Simulation summary

Calculations on AgGa2Sc [P4/mmm] with HSE06 yield an elastic constant C13 of 61.46 GPa, an elastic constant C33 of 135.8 GPa, an elastic constant C44 of 54.61 GPa, a ν_VRH of 0.269, an aggregate compressional wave velocity VP of 4.642 km s⁻¹ and a polycrystalline shear wave velocity of 2.608 km s⁻¹.
Calculations on MgS2SeZn2 [I-4m2] with SOGGA yield an elastic constant C13 of 57.86 GPa, an elastic constant C33 of 89.04 GPa, an elastic constant C44 of 34.84 GPa, a ν_VRH of 0.335, an aggregate compressional wave velocity VP of 5.117 km s⁻¹ and a polycrystalline shear wave velocity of 2.547 km s⁻¹.
Calculations on ScZr2Al [P4/mmm] with r2SCAN yield an elastic constant C13 of 71.96 GPa, an elastic constant C33 of 114.4 GPa, an elastic constant C44 of 62.59 GPa, a ν_VRH of 0.319, an aggregate compressional wave velocity VP of 5.242 km s⁻¹ and a polycrystalline shear wave velocity of 2.704 km s⁻¹.
With HSE06, we obtain for AgIrTi2 [P4/mmm] an elastic constant C13 of 129.4 GPa, an elastic constant C33 of 319.8 GPa, an elastic constant C44 of 92.40 GPa, a ν_VRH of 0.338, an aggregate compressional wave velocity VP of 5.170 km s⁻¹ and a polycrystalline shear wave velocity of 2.560 km s⁻¹.
Calculations on AgHfInZn [P4mm] with PBEsol yield an elastic constant C13 of 90.27 GPa, an elastic constant C33 of 137.4 GPa, an elastic constant C44 of 58.98 GPa, a ν_VRH of 0.323, an aggregate compressional wave velocity VP of 3.919 km s⁻¹ and a polycrystalline shear wave velocity of 2.004 km s⁻¹.
Calculations on Hf2MoIn [P4/mmm] with PBEsol yield an elastic constant C13 of 104.8 GPa, an elastic constant C33 of 156.5 GPa, an elastic constant C44 of 70.00 GPa, a ν_VRH of 0.307, an aggregate compressional wave velocity VP of 4.193 km s⁻¹ and a polycrystalline shear wave velocity of 2.211 km s⁻¹.
Calculations on BiF6Rh [R-3] with r2SCAN yield an elastic constant C13 of 24.33 GPa, an elastic constant C33 of 61.37 GPa, an elastic constant C44 of 33.72 GPa, a ν_VRH of 0.227, an aggregate compressional wave velocity VP of 2.840 km s⁻¹ and a polycrystalline shear wave velocity of 1.687 km s⁻¹.
Calculations on Mn2AlPb [I4mm] with HSE06 yield an elastic constant C13 of 69.28 GPa, an elastic constant C33 of 219.4 GPa, an elastic constant C44 of 60.92 GPa, a ν_VRH of 0.233, an aggregate compressional wave velocity VP of 5.005 km s⁻¹ and a polycrystalline shear wave velocity of 2.954 km s⁻¹.